First-principles data

## CrB-type YGe, (010) surface
BEEF-vdW, on RPBE's structures results
O adsorption energy (BEEF-vdW): -1.69 eV

## ZrPd5Si in P4/mmm, (112) surface, slab: large
BEEF-vdW, on RPBE's structures results
O adsorption energy (BEEF-vdW): -0.68 eV

## SrNi2Si2N in I4/mmm, (112) surface
BEEF-vdW, on RPBE's structures results
O adsorption energy (BEEF-vdW): -1.11 eV
C adsorption energy (BEEF-vdW): 2.35 eV
BEEF-vdW adsorption energy of C relative to that of O: 3.46 eV

## NbPd6In in P4/mmm, (001) surface
BEEF-vdW, on RPBE's structures results
O adsorption energy (BEEF-vdW): 0.73 eV

## TaZn3 in Pm-3m, (111) surface
BEEF-vdW, on RPBE's structures results
O adsorption energy (BEEF-vdW): -1.75 eV

## Cu6ZnGa3 in P21/m, (010) surface, slab: large
BEEF-vdW, on RPBE's structures results
remark: relaxed again to a volume 8% larger than its try's
O adsorption energy (BEEF-vdW): 0.26 eV
S adsorption energy (BEEF-vdW): -1.03 eV
BEEF-vdW adsorption energy of O relative to that of S: 1.29 eV

## Ag in Fm-3m, (111) surface
BEEF-vdW, on RPBE's structures results
O adsorption energy (BEEF-vdW): 1.94 eV
OOH adsorption energy (BEEF-vdW): 3.75 eV
ΔE_O* − ΔE_OOH* (BEEF-vdW): -1.81 eV

## YZr3N4 in Pm-3m, (100) surface
BEEF-vdW, on RPBE's structures results
O adsorption energy (BEEF-vdW): -1.51 eV

## Chevrel-phase Mo3Se4, (10-11) surface
BEEF-vdW, on RPBE's structures results
remark: relaxed again to a volume 10% larger than its try's
O adsorption energy (BEEF-vdW): 0.35 eV
OOH adsorption energy (BEEF-vdW): 3.11 eV
ΔE_O* − ΔE_OOH* (BEEF-vdW): -2.77 eV

## HfTi2 in P6/mmm, (10-11) surface, slab: large
BEEF-vdW, on RPBE's structures results
O adsorption energy (BEEF-vdW): -3.398 eV

## ZrCuSiAs in P4/nmm, (001) surface, slab: large
BEEF-vdW, on RPBE's structures results
O adsorption energy (BEEF-vdW): 0.21 eV

## Sc3Te2Se2 in C2/m, (001) surface
BEEF-vdW, on RPBE's structures results
O adsorption energy (BEEF-vdW): -1.46 eV

## PdTe in R-3m, (0001) surface
BEEF-vdW, on RPBE's structures results
O adsorption energy (BEEF-vdW): 1.68 eV
OOH adsorption energy (BEEF-vdW): 3.89 eV
ΔE_O* − ΔE_OOH* (BEEF-vdW): -2.21 eV

## Co20Al3B6 in Fm-3m, (111) surface
BEEF-vdW, on RPBE's structures results
O adsorption energy (BEEF-vdW): -0.95 eV

## ZrCu in Cm, (001) surface
BEEF-vdW, on RPBE's structures results
O adsorption energy (BEEF-vdW): -2.78 eV

## La5PdSe4 in I4/m, (310) surface, slab: large
BEEF-vdW, on RPBE's structures results
O adsorption energy (BEEF-vdW): -1.92 eV
CO adsorption energy (BEEF-vdW): -1.26 eV
ΔE_O* − ΔE_CO* (BEEF-vdW): -0.66 eV